Calculated properties

The point defect Ba_Ge in ordered GeSe0.25S0.75 [P-1, triclinic] (an ordered alloy, on the 2i site with 3 S neighbours at a mean 2.44 Å, with the pure elements as reservoirs) was studied in HSE06 hybrid DFT (remark: not checked against measurements), where its defect formation energy at mid-gap equals -3.70 eV, its favoured charge state with the Fermi energy at the middle of the band gap equals 0.00 e and its formation energy at the VBM for charge state 0 equals -3.70 eV.
The point defect Ba_Sb in orthorhombic Sb2S3 (on the 4c site with 6 S neighbours at a mean 2.84 Å, with the pure elements as reservoirs) was studied in HSE06 hybrid DFT (remark: not checked against measurements), where its defect formation energy at mid-gap equals -3.93 eV, its favoured charge state with the Fermi energy at the middle of the band gap equals -1 e, its formation energy at the VBM for charge state +1 equals -3.99 eV and its formation energy at the VBM for charge state -1 equals -3.02 eV.
Within HSE06 hybrid DFT, the point defect Si_As in ordered In0.25Al0.75As [P-43m, cubic] (an ordered alloy, with the pure elements as reservoirs) (remark: not checked against measurements) is found to have a defect formation energy at mid-gap of 1.72 eV, a favoured charge state with the Fermi energy at the middle of the band gap of -1 e and a formation energy at the VBM for charge state -1 of 2.79 eV.
The point defect Li_Ge in ordered GeSe0.75S0.25 [P-1, triclinic] (an ordered alloy, on the 2i site with 1 S + 2 Se neighbours at a mean 2.53 Å, with the pure elements as reservoirs) was studied in r²SCAN+rVV10 with HSE06 band edges (remark: not checked against measurements), where its defect formation energy at mid-gap equals -1.85 eV and its favoured charge state with the Fermi energy at the middle of the band gap equals -1 e.
Cr on Al's site in Al8SbAs7 [F-43m] (an ordered alloy, on the 16e site with 3 As + 1 Sb neighbours at a mean 2.49 Å, with the pure elements as reservoirs) was studied in rev-vdW-DF2 with HSE06 band edges (remark: not checked against measurements), where its defect formation energy at mid-gap equals 2.04 eV and its favoured charge state with the Fermi energy at the middle of the band gap equals 0.00 e.
In on Al's site in GaAlSb2 [P-4m2] (an ordered alloy, with the pure elements as reservoirs) was studied in rev-vdW-DF2 with HSE06 band edges (remark: not checked against measurements), where its defect formation energy at mid-gap equals 0.39 eV and its favoured charge state with the Fermi energy at the middle of the band gap equals 0.00 e.
The point defect Cr_i in ordered In0.5Al0.5P [P-4m2, tetragonal] (with the pure elements as reservoirs) was studied in r²SCAN with HSE06 band edges (remark: a lower state may be missing; not checked against measurements), where its defect formation energy at mid-gap equals 1.45 eV and its favoured charge state with the Fermi energy at the middle of the band gap equals 1 e.
Within HSE06 hybrid DFT, the point defect Cu_Zn in zinc-blende ZnS (with the pure elements as reservoirs) (remark: not checked against measurements) is found to have a defect formation energy at mid-gap of 1.37 eV, a favoured charge state with the Fermi energy at the middle of the band gap of -1 e, a formation energy at the VBM for charge state 0 of 1.98 eV and a formation energy at the VBM for charge state -1 of 3.06 eV.
The point defect Ca_Mg in ordered Mg0.125Zn0.875Se [F-43m, cubic] (an ordered alloy, with the pure elements as reservoirs) was studied in rev-vdW-DF2 with HSE06 band edges (remark: not checked against measurements), where its defect formation energy at mid-gap equals -0.26 eV and its favoured charge state with the Fermi energy at the middle of the band gap equals 0.00 e.
The point defect Rh_Ge in rutile GeO2 [P4_2/mnm, tetragonal] (with the pure elements as reservoirs) was studied in HSE06 hybrid DFT (remark: a hybrid suits this metal reservoir poorly; not checked against measurements), where its defect formation energy at mid-gap equals 2.92 eV, its favoured charge state with the Fermi energy at the middle of the band gap equals 0.00 e, its formation energy at the VBM for charge state +1 equals 2.25 eV, its formation energy at the VBM for charge state 0 equals 2.92 eV and its formation energy at the VBM for charge state -1 equals 4.85 eV.
Within HSE06 hybrid DFT, interstitial Li in zinc-blende InSb [F-43m] (with the pure elements as reservoirs) (remark: an unsure finite-size correction; a lower state may be missing; not checked against measurements) is found to have a defect formation energy at mid-gap of -0.85 eV, a favoured charge state with the Fermi energy at the middle of the band gap of 1 e and a formation energy at the VBM for charge state +1 of -1.03 eV.
Within r²SCAN+rVV10 with HSE06 band edges, the point defect Pt_i in hexagonal MoTe2 (with the pure elements as reservoirs) (remark: a lower state may be missing; not checked against measurements) is found to have a defect formation energy at mid-gap of 1.13 eV and a favoured charge state with the Fermi energy at the middle of the band gap of 0.00 e.
C on La's site in rhombohedral LaAlO3 [R-3c] (with the pure elements as reservoirs) was studied in HSE06 hybrid DFT (remark: a hybrid suits this metal reservoir poorly; not checked against measurements), where its defect formation energy at mid-gap equals 10.35 eV, its favoured charge state with the Fermi energy at the middle of the band gap equals 1 e, its formation energy at the VBM for charge state +1 equals 7.61 eV, its formation energy at the VBM for charge state -1 equals 14.16 eV, its formation energy at the VBM for charge state -2 equals 18.64 eV and its formation energy at the VBM for charge state -3 equals 23.99 eV.
The point defect Cu_Sb in BiSbTe3 [P2/m, monoclinic] (an ordered alloy, with the pure elements as reservoirs) was studied in r²SCAN+rVV10 with HSE06 band edges (remark: an unsure finite-size correction; not checked against measurements), where its defect formation energy at mid-gap equals 0.44 eV and its favoured charge state with the Fermi energy at the middle of the band gap equals -2 e.
Pb on Cu's site in Cu2O [Pn-3m] (with the pure elements as reservoirs) was studied in rev-vdW-DF2 with HSE06 band edges (remark: not converged with the cell's size; not checked against measurements), where its defect formation energy at mid-gap equals 0.62 eV and its favoured charge state with the Fermi energy at the middle of the band gap equals 1 e.
Interstitial Mn in Zn4SeS3 [P-43m] (an ordered alloy, with the pure elements as reservoirs) was studied in r²SCAN with HSE06 band edges (remark: a lower state may be missing; not checked against measurements), where its defect formation energy at mid-gap equals 1.29 eV and its favoured charge state with the Fermi energy at the middle of the band gap equals 2 e.
The point defect Li_As in monoclinic As2Se3 [P2_1/c, monoclinic] (on the 4e site with 3 Se neighbours at a mean 2.42 Å, with the pure elements as reservoirs) was studied in r²SCAN+rVV10 with HSE06 band edges (remark: not checked against measurements), where its defect formation energy at mid-gap equals -0.72 eV and its favoured charge state with the Fermi energy at the middle of the band gap equals 0.00 e.
As on Mg's site in Mg3CdTe4 [P-43m] (an ordered alloy, with the pure elements as reservoirs) was studied in r²SCAN+rVV10 with HSE06 band edges (remark: not checked against measurements), where its defect formation energy at mid-gap equals 3.44 eV and its favoured charge state with the Fermi energy at the middle of the band gap equals 1 e.
Within r²SCAN+rVV10 with HSE06 band edges, the point defect Cu_i in rock-salt PbSe [Fm-3m, cubic] (with the pure elements as reservoirs) (remark: a lower state may be missing; not checked against measurements) is found to have a defect formation energy at mid-gap of 0.87 eV and a favoured charge state with the Fermi energy at the middle of the band gap of 1 e.
The point defect Ni_i in orthorhombic Sb2Se3 [Pnma, orthorhombic] (with the pure elements as reservoirs) was studied in rev-vdW-DF2 with HSE06 band edges (remark: a lower state may be missing; not checked against measurements), where its defect formation energy at mid-gap equals 0.37 eV and its favoured charge state with the Fermi energy at the middle of the band gap equals 0.00 e.
Within HSE06 hybrid DFT, the point defect Ta_i in ordered Ga0.875Al0.125As [F-43m, cubic] (an ordered alloy, with the pure elements as reservoirs) (remark: a lower state may be missing; a hybrid suits this metal reservoir poorly; not checked against measurements) is found to have a defect formation energy at mid-gap of 3.71 eV, a favoured charge state with the Fermi energy at the middle of the band gap of 2 e, a formation energy at the VBM for charge state +2 of 2.22 eV, a formation energy at the VBM for charge state +1 of 3.08 eV and a formation energy at the VBM for charge state 0 of 4.37 eV.
The point defect Nb_Al in luzonite-type Ga0.75Al0.25As (an ordered alloy, with the pure elements as reservoirs) was studied in rev-vdW-DF2 with HSE06 band edges (remark: not checked against measurements), where its defect formation energy at mid-gap equals 2.51 eV and its favoured charge state with the Fermi energy at the middle of the band gap equals 0.00 e.
The point defect Er_Zn in ordered Mg0.5Zn0.5O [Pmc2_1, orthorhombic] (an ordered alloy, with the pure elements as reservoirs) was studied in r²SCAN with HSE06 band edges (remark: the guest's 4f shell is frozen; not checked against measurements), where its defect formation energy at mid-gap equals -4.64 eV and its favoured charge state with the Fermi energy at the middle of the band gap equals 1 e.
As on Zn's site in MgZn3Se4 [P-43m] (an ordered alloy, with the pure elements as reservoirs) was studied in r²SCAN with HSE06 band edges (remark: not checked against measurements), where its defect formation energy at mid-gap equals 2.87 eV and its favoured charge state with the Fermi energy at the middle of the band gap equals 1 e.
Within r²SCAN with HSE06 band edges, the point defect Si_O in cassiterite (SnO2) (in the growth that favours it most, with chemical potentials relative to the elements of -3.45 eV for Si and -2.81 eV for O) (remark: an unsure finite-size correction; not checked against measurements) is found to have a defect formation energy at mid-gap of 0.75 eV.
The point defect K_i in ordered Sc0.125Al0.875N [Cm, monoclinic] (an ordered alloy, with the pure elements as reservoirs) was studied in r²SCAN with HSE06 band edges (remark: a lower state may be missing; not converged with the cell's size; not checked against measurements), where its defect formation energy at mid-gap equals 7.33 eV and its favoured charge state with the Fermi energy at the middle of the band gap equals 1 e.
The point defect Ca_Y in rhombohedral YOF [R-3m, rhombohedral] (with the pure elements as reservoirs) was studied in rev-vdW-DF2 with HSE06 band edges (remark: not checked against measurements), where its defect formation energy at mid-gap equals 1.83 eV and its favoured charge state with the Fermi energy at the middle of the band gap equals -1 e.
The point defect Sr_Pb in galena (PbS) (with the pure elements as reservoirs) was studied in HSE06 hybrid DFT (remark: not checked against measurements), where its defect formation energy at mid-gap equals -3.51 eV, its favoured charge state with the Fermi energy at the middle of the band gap equals 0.00 e and its formation energy at the VBM for charge state 0 equals -3.51 eV.
The point defect Ba_Zn in GaInZnO4 [R3m, rhombohedral] (with the pure elements as reservoirs) was studied in HSE06 hybrid DFT (remark: not checked against measurements), where its defect formation energy at mid-gap equals -0.32 eV, its favoured charge state with the Fermi energy at the middle of the band gap equals 0.00 e, its formation energy at the VBM for charge state +1 equals -0.48 eV and its formation energy at the VBM for charge state 0 equals -0.32 eV.
The point defect In_Ge in orthorhombic GeSe (with the pure elements as reservoirs) was studied in HSE06 hybrid DFT (remark: not checked against measurements), where its defect formation energy at mid-gap equals -0.21 eV.
Within r²SCAN with HSE06 band edges, the point defect Ir_Cd in zinc-blende CdS [F-43m, cubic] (with the pure elements as reservoirs) (remark: not checked against measurements) is found to have a defect formation energy at mid-gap of 3.33 eV and a favoured charge state with the Fermi energy at the middle of the band gap of 1 e.
Se on Te's site in zinc-blende CdTe [F-43m] (with the pure elements as reservoirs) was studied in r²SCAN+rVV10 with HSE06 band edges (remark: not checked against measurements), where its defect formation energy at mid-gap equals -0.33 eV and its favoured charge state with the Fermi energy at the middle of the band gap equals 0.00 e.